At the HSE06 on r2SCAN geometries level, an O vacancy holding one H (charge 0; as H on metal; the missing O was bonded to 2 In and 1 Ga; nearest metals In at 2.0 Å, Zn at 2.2 Å, Zn at 2.6 Å, Zn at 2.7 Å and Ga at 2.9 Å) in a-InGaZnO$_4$ model prepared by cooling at 270 K/ps (remark: not checked against measurements; a learned potential made the glass; it may ionize in a larger cell) shows a standard deviation of the whole ESR pattern from In, Ga and H hyperfine splittings of 649.8 mT, a standard deviation of the whole ESR pattern from In, Ga and H hyperfine splittings (without the nucleus that adds most) of 12.4 mT and a participation ratio of the spin (as a share of a cell of about 170 atoms) of 0.025.